Calculations on rhombohedral Bi$_{10}$Te$_{3}$ in R$\bar{3}$m with Boltzmann equation in r²SCAN+rVV10 (remark: without scattering by electrons; metallic, and in good metals electrons carry most of the heat; the lattice part leaves out scattering by electrons, so may be too high) yield a r2SCAN BTE lattice thermal conductivity at 300 K, averaged over x, y and z of 1.56 W/(m·K). With DFT (r2SCAN), we obtain for monoclinic MnTaO$_{4}$ in P2$_{1}$/c a theoretical bandgap of 1.1 eV. With DFT (r2SCAN), we obtain for the (105) surface of tetragonal SrTa$_{2}$Sb$_{2}$O$_{9}$ in I4/mmm a surface energy γ of 0.5 J/m2. With r²SCAN+rVV10, at 300 K with vibrations, we obtain for AlLiSe2 in I-42d a r2SCAN volume at 300 K including vibrational effects of 23.18 Å3/atom. Calculations on cubic TiW$_{3}$N$_{4}$ in Pm$\bar{3}$m with DFT (r2SCAN) yield a volume of 10 Å3/atom. With hybrid DFT (HSE06), we obtain for CsGaS$_{2}$-mC16 a net magnetization of 0.0 μB/atom. Calculations on monoclinic V$_{3}$(P$_{2}$O$_{7}$)$_{2}$ in P2$_{1}$/c with r²SCAN+U yield a shear modulus G of 47 GPa and an E of 117 GPa. Calculations on orthorhombic Bi$_{2}$WO$_{6}$ in Aea2 with Meep, on r²SCAN with the gap of HSE06 yield a metalens zone efficiency at 532 nm of 51.2 %.